Computed values

At the DFT-r2SCAN level, Sn2Mg (space group C2/m, #12) shows a density of states within about 0.2 eV of the Fermi level of 0.494 states/eV per atom, a mean Fermi velocity of 11.21 10⁵ m/s, a Drude plasma energy (mean over directions) of 9.463 eV and a resistivity times mean free path, ρλ (mean over directions) of 7.636 10⁻¹⁶ Ω m².
At the PBEsol+D3 level, Bi2PbSrCs2 (space group P-4m2, #115) shows a density of states within about 0.2 eV of the Fermi level of 0.245 states/eV per atom.
At the LDA (VWN) level, InZn2Sr (space group F-43m, #216) shows a density of states within about 0.2 eV of the Fermi level of 0.364 states/eV per atom.
At the DFT-HSE06 level, AuAg2 (space group I4/mmm, #139) shows a density of states within about 0.2 eV of the Fermi level of 0.199 states/eV per atom and a mean Fermi velocity of 14.33 10⁵ m/s.
At the DFT (LDA) level, L10 IrV (under +1.8% shear between [110] and [001]) shows a density of states within about 0.2 eV of the Fermi level of 1.104 states/eV per atom and a mean Fermi velocity of 4.397 10⁵ m/s.
At the DFT (LDA) level, Zn5Zr (space group Cmmm, #65) shows a density of states within about 0.2 eV of the Fermi level of 0.382 states/eV per atom.
According to DFT-HSE06, VNb2Ta2N5 (space group P-6m2, #187) has a density of states within about 0.2 eV of the Fermi level of 0.029 states/eV per atom.
According to DFT (LDA), KAg2SbSe4 (space group I-42m) (+1% biaxial strain in the (100) plane, other dimensions held) has a density of states within about 0.2 eV of the Fermi level of 0.035 states/eV per atom.